- HfPt4Se10 in P-3m1, neutral Se interstitial, 45-atom cell, from the pure elements: MACE-MPA-0 (machine-learned potential) (remark: doubtful: it includes the strain energy of another functional's geometry) formation energy 1.9 eV
- ordered Hf0.25Zr0.75Co in Pmmm, neutral hafnium-site vacancy, relative to the pure elements, supercell of 32 atoms: DFT-PBEsol formation energy 1.5 eV
- LaScNi10 in Pmmm, neutral Ni vacancy (site 5 of 5), 24-atom cell, from the pure elements: WC (remark: doubtful: it includes the strain energy of another functional's geometry) formation energy 2.1 eV
- BiTi7 in I4/mmm, neutral titanium-site vacancy (next to 4 Bi and 8 Ti), 32-atom simulation cell, Bi-rich chemical potentials: PET-OMAD-S (machine-learned potential) formation energy 0.2 eV
- Al4As5Ga3P2 in I-4m2, neutral phosphorus-on-gallium antisite (next to 2 As and 2 P), relative to the pure elements, supercell of 28 atoms: DFT-PBEsol formation energy 2.3 eV
- B4NbTi2 in Immm, neutral niobium-site vacancy, relative to the pure elements, supercell of 35 atoms: DFT-HSE06 (remark: doubtful: it includes the strain energy of another functional's geometry) formation energy 5.8 eV
- Ir2La6RhRu in R3, neutral rhodium self-interstitial, relative to the pure elements, supercell of 30 atoms: DFT-PBEsol formation energy -0.7 eV
- F5Pd in C2/c, neutral fluorine self-interstitial, 36-atom simulation cell, Pd-rich chemical potentials: PET-OMAD-S (machine-learned potential) (remark: doubtful: it includes the strain energy of another functional's geometry) formation energy 1.9 eV